Computed values

Q: What does DFT-r2SCAN give for LiMn2N3 (Cmc21)?
A: The calculated density is 4.05 g/cm³, the E_hull (compound itself excluded from the hull) is 134 meV atom⁻¹, the atomization energy per atom is 4.16 eV per atom and the electronic DOS g(EF) is 0.23 per eV per atom.